low-density non-crystalline InGaZnO4 (mass density 5.24 g/cm³), O atom (bonded to 2 In and 2 Zn; 3.83 Å from the defect) at interstitial H (charge -1; as a hydroxyl; nearest metals Zn at 2.7 Å, In at 2.8 Å, Ga at 2.8 Å, In at 3.0 Å and Zn at 3.1 Å) | LAK on r²SCAN geometries (remark: such values missed their lab check; a learned potential made the glass; metals trap two of the electrons, and in HSE06 such forms are almost never as stable as charge +1; includes a lasting rearrangement of the glass) | NQCC C_Q for ¹⁷O -2.12 MHz